Simulation summary

Crystal  System  Method  Remark  tr(ε∞)/3
tetragonal P42/nmc Hf₀.₅Zr₀.₅O₂ with Zn substituting 3.12% of the cation sites and charge-compensating vacancies on 1.56% of the O sites  clamped to the polar phase's (001) plane at +2% biaxial strain, in its own lowest orientation, one quasi-random Zr16Hf15ZnO63 cell  r²SCAN+rVV10  not checked against measurements; the tetragonal cell is distorted, and is tetragonal only on average  4.82
monoclinic (P21/c) ZrO2 with N on 6.25% of the anion sites and compensating vacancies on 3.12% of the O sites  stress-free, Zr32O58N4 cell  r²SCAN+rVV10  not checked against measurements  5.02
tetragonal (P42/nmc) Hf0.5Zr0.5O2 with Y on 12.5% of the cation sites, Ti on 6.25% of the cation sites and compensating vacancies on 3.12% of the O sites  stress-free, one quasi-random Hf13Zr13Y4Ti2O62 cell  HSE06 hybrid DFT  not checked against measurements; the tetragonal cell is distorted, and is tetragonal only on average  4.46
tetragonal P42/nmc HfO₂ with Ce substituting 37.5% of the cations  stress-free, one quasi-random Hf20Ce12O64 cell  r2SCAN meta-GGA  not checked against measurements; the tetragonal cell is distorted, and is tetragonal only on average  5.58
tetragonal P42/nmc HfO₂ with Ce substituting 12.5% of the cations  clamped to the polar phase's (111) plane at 0% biaxial strain, in its own lowest orientation, one quasi-random Hf28Ce4O64 cell  DFT-LDA  not checked against measurements; the tetragonal cell is distorted, and is tetragonal only on average  5.57
monoclinic (P21/c) ZrO2 with N on 3.12% of the anion sites and H on 3.12% of the anion sites  stress-free, Zr32O60N2H2 cell  r²SCAN+rVV10  not checked against measurements  5.00
monoclinic (P21/c) HfO2 with La on 6.25% of the cation sites, Sc on 6.25% of the cation sites and compensating vacancies on 3.12% of the O sites  stress-free, one quasi-random Hf28La2Sc2O62 cell  r²SCAN+rVV10  not checked against measurements  4.53
Al+Ta co-substituted HfO₂ with the tetragonal P42/nmc structure (cation-site fractions: 6.25% Al, 6.25% Ta)  clamped to the polar phase's (001) plane at +2% biaxial strain, in its own lowest orientation, one quasi-random Hf28Al2Ta2O64 cell  DFT (PBEsol)  not checked against measurements; the tetragonal cell is distorted, and is tetragonal only on average  4.98